Calculated properties

At the HSE06 on r2SCAN+rVV10 geometries level, tetragonal (P42/nmc) Hf0.5Zr0.5O2 doped with Sn on 6.25% of the cation sites, plus uncompensated vacancies on 3.12% of the O sites (stress-free, one quasi-random Hf15Zr15Sn2O62 cell) (remark: the same calculation in r2SCAN+rVV10 missed its lab check) shows an energy relative to the polar orthorhombic Pca2_1 phase of 27.7 meV per formula unit. At the r2SCAN+rVV10 level, P42/nmc tetragonal HfO2, Lu on 18.8% of cation sites, compensating O vacancies on 4.69% of O sites (stress-free, one quasi-random Hf26Lu6O61 cell) (remark: this method missed its lab check; the polar phase is strongly distorted; a more distorted form of the stress-free polar phase is lower; the tetragonal cell is distorted, and is tetragonal only on average; nearer to cubic than to tetragonal) shows an energy relative to the polar orthorhombic Pca2_1 phase of -36.4 meV per formula unit. According to r2SCAN+rVV10, P42/nmc tetragonal Hf0.5Zr0.5O2, Ca on 3.12% of cation sites, compensating O vacancies on 1.56% of O sites (stress-free, one quasi-random Zr16Hf15CaO63 cell) (remark: this method missed its lab check) has an energy relative to the polar orthorhombic Pca2_1 phase of 35.3 meV per formula unit. According to HSE06 on r2SCAN+rVV10 geometries, tetragonal P42/nmc Hf0.5Zr0.5O2 with Ga and Ta substituting 12.5% and 12.5% of the cations, respectively (stress-free, one quasi-random Hf12Zr12Ga4Ta4O64 cell) (remark: the same calculation in r2SCAN+rVV10 missed its lab check) has an energy relative to the polar orthorhombic Pca2_1 phase of -9.6 meV per formula unit. According to r2SCAN+rVV10, Mg-doped antipolar orthorhombic Pbca Hf0.5Zr0.5O2 with 9.38% Mg on the cation sites and 4.69% charge-compensating O vacancies on the O sites (stress-free, one quasi-random Zr15Hf14Mg3O61 cell) (remark: not checked against measurements) has an energy relative to the polar orthorhombic Pca2_1 phase of -14.6 meV per formula unit. At the DFT (r2SCAN) level, monoclinic HfO2, space group P21/c, with Lu on 3.12% and Nb on 3.12% of cation sites (stress-free, one quasi-random Hf30LuNbO64 cell) (remark: not checked against measurements) shows an energy relative to the polar orthorhombic Pca2_1 phase of -59.2 meV per formula unit. According to DFT-PBEsol, Mg-doped m-Hf0.5Zr0.5O2 (P21/c), 3.12 cat% Mg, with 1.56% compensating O vacancies (stress-free, one quasi-random Zr16Hf15MgO63 cell) (remark: not checked against measurements) has an energy relative to the polar orthorhombic Pca2_1 phase of -54.6 meV per formula unit. According to DFT-PBEsol, monoclinic Hf0.5Zr0.5O2, space group P21/c, with Ga on 12.5% and Nb on 12.5% of cation sites (stress-free, one quasi-random Hf12Zr12Ga4Nb4O64 cell) (remark: not checked against measurements) has an energy relative to the polar orthorhombic Pca2_1 phase of -54.0 meV per formula unit. At the r2SCAN+rVV10 level, 12.5 cat.% Al + 6.25 cat.% Ce co-doped tetragonal HfO2 (P42/nmc) with compensating O vacancies on 3.12% of O sites (stress-free, one quasi-random Hf26Al4Ce2O62 cell) (remark: this method missed its lab check; the tetragonal cell is distorted, and is tetragonal only on average) shows an energy relative to the polar orthorhombic Pca2_1 phase of -41.5 meV per formula unit. At the DFT-PBEsol level, the antipolar Pbca phase of ZrO2 with 3.12% of the cations replaced by La, another 3.12% by Gd and 1.56% of the O atoms removed for charge compensation (stress-free, one quasi-random Zr30LaGdO63 cell) (remark: not checked against measurements) shows an energy relative to the polar orthorhombic Pca2_1 phase of -9.4 meV per formula unit. At the HSE06 on r2SCAN+rVV10 geometries level, ZrO2 + 6.25 at.% Y + 6.25 at.% Nb (cation basis), orthorhombic Pbca, antipolar (stress-free, one quasi-random Zr28Y2Nb2O64 cell) (remark: not checked against measurements) shows an energy relative to the polar orthorhombic Pca2_1 phase of -5.8 meV per formula unit. At the HSE06 on r2SCAN+rVV10 geometries level, In-doped antipolar orthorhombic Pbca HfO2 with 18.8% In on the cation sites and 4.69% charge-compensating O vacancies on the O sites (stress-free, one quasi-random Hf26In6O61 cell) (remark: not checked against measurements) shows an energy relative to the polar orthorhombic Pca2_1 phase of 0.7 meV per formula unit. At the r2SCAN+rVV10 level, monoclinic ZrO2 of space group P21/c doped with Gd (6.25% of cation sites) and Ce (3.12% of cation sites), compensated by vacancies on 1.56% of O sites (stress-free, one quasi-random Zr29Gd2CeO63 cell) (remark: not checked against measurements) shows an energy relative to the polar orthorhombic Pca2_1 phase of -12.9 meV per formula unit. At the r2SCAN+rVV10 level, monoclinic HfO2, space group P21/c, with Sc on 6.25% and Nb on 6.25% of cation sites (stress-free, one quasi-random Hf28Sc2Nb2O64 cell) (remark: not checked against measurements) shows an energy relative to the polar orthorhombic Pca2_1 phase of -44.0 meV per formula unit. At the DFT (LDA) level, Ga-doped m-HfO2 (P21/c), 18.8 cat% Ga, with 4.69% compensating O vacancies (stress-free, one quasi-random Hf26Ga6O61 cell) (remark: not checked against measurements) shows an energy relative to the polar orthorhombic Pca2_1 phase of -70.1 meV per formula unit. At the DFT (r2SCAN) level, antipolar orthorhombic (Pbca) Hf0.5Zr0.5O2 with La on 6.25% of the cation sites, Sc on 6.25% of the cation sites and compensating vacancies on 3.12% of the O sites (stress-free, one quasi-random Hf14Zr14La2Sc2O62 cell) (remark: not checked against measurements; the polar phase is strongly distorted) shows an energy relative to the polar orthorhombic Pca2_1 phase of -4.1 meV per formula unit.